We ran r2SCAN on Pd₂Au₃ intermetallic (Cmcm, orthorhombic) and found that its magnetic moment is 0.0 μB/atom.

When K₅SnP₃ (potassium tin phosphide) (P2₁/c, monoclinic) is calculated with r²SCAN+rVV10, the magnetic moment is 0.0 μB/atom.

When PbBi intermetallic (P6₃/mmc, hexagonal) is calculated with r2SCAN, the magnetic moment is 0.0 μB/atom.

In experiments on MnCr2S4 (Fd-3m), the saturation moment per atom is 0.171 μB (spinel, canted Yafet-Kittel spin structure). When spinel MnCr2S4 (Fd-3m) is calculated with r2SCAN, the magnetic moment is 0.9 μB/atom.

We ran r2SCAN on LuHfTaO₃ (lutetium hafnium tantalum oxide) (P6̄, hexagonal) and found that its magnetic moment is 0.0 μB/atom.

When SrWO2N (Pmma) is calculated with r2SCAN, the magnetic moment is 0.0 μB/atom.

We ran r2SCAN on Li₃GeSb₃Te₇ (P3m1, trigonal) and found that its magnetic moment is 0.0 μB/atom.

We ran r2SCAN on BaGa₂Si₄ (barium gallium silicide) (Fddd, orthorhombic) and found that its magnetic moment is 0.0 μB/atom.

We ran r2SCAN on Th₄P₃ (thorium phosphide) (Pm3̄m, cubic) and found that its magnetic moment is 0.0 μB/atom.

We ran r²SCANh on Ti₄Ta₂O₁₃ (titanium tantalum oxide) (Ima2, orthorhombic) and found that its magnetic moment is 0.0 μB/atom.

When Sc₇B₈O₃ (P6̄m2, hexagonal) is calculated with r2SCAN, the magnetic moment is 0.0 μB/atom.

When MgSi₈C₈ (R3̄m, rhombohedral) is calculated with HSE06, the magnetic moment is 0.0 μB/atom.

When TlCs₂As₄P₃ (Cc, monoclinic) is calculated with r²SCAN+rVV10, the magnetic moment is 0.0 μB/atom.

When TaAsP (C2/m, monoclinic) is calculated with r2SCAN, the magnetic moment is 0.0 μB/atom.

When PbRe₂O₆ (lead rhenium oxide) (R3̄m, rhombohedral) is calculated with r²SCAN+rVV10 (remark: the magnetic order is undecided), the magnetic moment is 0.0 μB/atom.

We ran r2SCAN on Ba₂Pb₂Ti₃O₁₀ (barium lead titanium oxide) (Fmm2, orthorhombic) and found that its magnetic moment is 0.0 μB/atom.